## Sn4AuIr3Ba2 (P-4m2), 197Au Mössbauer effect
r2SCAN results
electric quadrupole splitting at the gold nucleus: 1.61 mm/s
electric field gradient Vzz at Au: 15.2 ×10²¹ V/m²
η of the EFG at Au: 0.00

## AuPd4La (Cmmm)
r2SCAN results
Au quadrupolar coupling magnitude: 362 MHz
Au NQR frequency ν_NQR (highest line): 200 MHz

## Bi2Sr5OS (P4/mmm)
HSE06 + spin-orbit coupling results
S (undoped, 600 K): 155 uV/K
S (undoped, 900 K): 89 uV/K

## Ti4CrPd3 (P4/mmm)
r2SCAN + spin-orbit coupling results
mL(Cr) with spins along the a direction: -0.009 Bohr magnetons

## ZnCd2Te3 (Cc)
r2SCAN+rVV10 results
one-dimensional r.m.s. amplitude of vibration of cadmium atoms at 298 K: 0.148 angstrom
one-dimensional r.m.s. amplitude of vibration of zinc atoms at 298 K: 0.136 angstrom
one-dimensional r.m.s. amplitude of vibration of tellurium atoms at 298 K: 0.123 angstrom

## LiVO5Te (P2_12_12_1), tellurium-on-vanadium antisite defect, at the defect's most favorable μ limit
r2SCAN with HSE06 band edges results
ΔEf(q = +1) with the Fermi energy at the VBM: -1.02 eV
ΔEf(q = 0) with the Fermi energy at the VBM: 1.42 eV
ΔEf(q = -1) with the Fermi energy at the VBM: 3.25 eV

## CoZr4P (P4/mcc)
r2SCAN + spin-orbit coupling results
magnetocrystalline anisotropy coefficient: -0.48 MJ/m³
E_MCA: -0.33 meV per magnetic atom

## VCrY2O8 (F222)
r2SCAN+U results
50 K vibrational entropy: 11 J/(mol K)

## MoScF6 (Fm-3m)
r2SCAN + spin-orbit coupling results
orbital magnetic moment of molybdenum with spins along c: -0.074 Bohr magnetons
mL(Mo) with spins along the a direction: -0.074 Bohr magnetons

## Pu2Ba3O5S2 (Cmcm)
r2SCAN results
crystal binding energy relative to isolated atoms: 5.77 eV per atom
volumetric mass density: 7.02 g/cm^3

## low quartz (SiO2), nitrogen-for-oxygen substitution adjacent to a fluorine-for-oxygen substitution
HSE06 results
remark: F_O–N_O(0) is lower with its parts further apart; the host may rearrange around F_O(0)
pair binding energy (positive means attraction) for neutral defects: 3.29 eV

## AuCuF6 (R-3), temperature: 300 K
r2SCAN results
upper cut-off frequency enclosing 50% of the integrated spectral thermal conductivity κ(ω) for 100 nm grains: 63 cm-1
upper cut-off frequency enclosing 90% of the integrated spectral thermal conductivity κ(ω) for 100 nm grains: 254 cm-1

## Rb2TbYO4 (P-3m1), Rb on Tb's site, in the growth that favours it most
r2SCAN with HSE06 band edges results
remark: further charges may be stable
ΔHf (EF = E_VBM + Eg/2): 0.40 eV

## Al4IrYSi2 (P4/mmm)
r2SCAN results
electric field gradient Vzz at Ir: 12.5 ×10²¹ V/m²
η of the EFG at Ir: 0.00
Ir quadrupolar coupling magnitude: 246 MHz
Ir NQR frequency ν_NQR (highest line): 123 MHz

## Bi3SbTe6 (R-3m), electrons
r2SCAN + spin-orbit coupling results
remark: The undoped crystal's own electrons and holes change the coefficient by 10 μV/K or more up to 10¹⁹ per cm³ at 300 K, up to 10¹⁹ at 600 K and up to 10²⁰ at 900 K, and the second set's often at heavier doping and lower temperature too. Those values, of which some even have their sign reversed, hang on the gap, and on giving electrons and holes the same relaxation time. r2SCAN usually makes a gap too narrow. HSE06 gives these bands a gap of 0.12 eV
thermoelectric power (TEP) at room temperature with doping of 1e+18 per cubic centimetre: -4 uV/K

## VCrIr6 (P-6m2)
r2SCAN results
average spin moment per Cr atom including induced moments: 1.06 Bohr magnetons

## Ce2O2BrCl (P4mm)
r2SCAN+U shifted to the HSE06 gap results
computed absorption onset energy minus bandgap: 0.53 eV
ideal solar cell efficiency for a 0.5 μm thick absorber with direct absorption only: 0.4 %

## W(110) on AlPO4(10−12) (berlinite structure)
r2SCAN+rVV10 results
remark: this method failed a lab check: a work of adhesion's change between two substrates
W_sep: 1.23 J/m2
interfacial work of adhesion (bounded above by 2γ of the metal): 1.23 J/m2
angle of contact: 133 °

## CrAlSe3 (Pnma)
r2SCAN results
Curie point: 45 K
magnon stiffness constant D: 20 meV Å²
exchange stiffness constant: 0.20 pJ/m

## CdAg2SiTeS3 (Cm)
r2SCAN results
one-dimensional r.m.s. amplitude of vibration of silver atoms at 298 K: 0.186 angstrom
one-dimensional r.m.s. amplitude of vibration of cadmium atoms at 298 K: 0.146 angstrom
one-dimensional r.m.s. amplitude of vibration of silicon atoms at 298 K: 0.104 angstrom
one-dimensional r.m.s. amplitude of vibration of tellurium atoms at 298 K: 0.131 angstrom
one-dimensional r.m.s. amplitude of vibration of sulfur atoms at 298 K: 0.126 angstrom

## PbCa3 (Pm-3m), mobile holes (h⁺)
HSE06 + spin-orbit coupling results
peak thermoelectric power factor per relaxation time at room temperature: 2.1 ×10¹⁰ W/(m K² s)
peak thermoelectric power factor per relaxation time at 600 K: 8.9 ×10¹⁰ W/(m K² s)
peak thermoelectric power factor per relaxation time at 900 K: 8.8 ×10¹⁰ W/(m K² s)

## InNi9Y2 (Cmmm)
r2SCAN + spin-orbit coupling results
magnetocrystalline anisotropy coefficient: 0.14 MJ/m³
E_MCA: 0.048 meV per magnetic atom

## PdNa2C2 (P-3m1), mobile holes (h⁺)
HSE06 + spin-orbit coupling results
thermoelectric power (TEP) at 900 K with doping of 1e+18 per cubic centimetre: 841 uV/K
thermoelectric power (TEP) at 900 K with doping of 1e+19 per cubic centimetre: 646 uV/K
thermoelectric power (TEP) at 900 K with doping of 1e+20 per cubic centimetre: 448 uV/K
thermoelectric power (TEP) at 900 K with doping of 1e+21 per cubic centimetre: 255 uV/K

## InRhCoSc (F-43m)
r2SCAN results
Neel temperature: 85 K
max. magnon speed: 65 km s⁻¹